Calculated properties

Within r²SCAN, CaNi4Si4 (I4/m, No. 87) is found to have a hyperbolic spectral bandwidth Δ(ħω) of 0.00 eV and a mean ε2 over 800–2500 nm (interband only, no Drude term) of 8.7. Within r2SCAN+rVV10 shifted to the HSE06 gap, Cs2TlIBr2 (I4/mmm, No. 139) is found to have an ordinary refractive index at 589 nm of 1.97 and a c-axis refractive index at 589 nm of 1.87. Within r2SCAN+rVV10, K8SnSb4 (Fd-3m, No. 227) is found to have an E(VB) − E(VB−1) of 0.00 eV. Within r2SCAN+rVV10, LiPdH2F8 (P-1, No. 2) is found to have an atomic volume of 11 A^3/atom.